PBEsol run on L12 AuPd3 [Pm-3m], (111) surface, 9.1 Å film finished: mean distance to the nearest neighbour = 2.760 Å, distance between the film's outermost nuclei = 6.911 Å, shortest distance between two atoms = 2.755 Å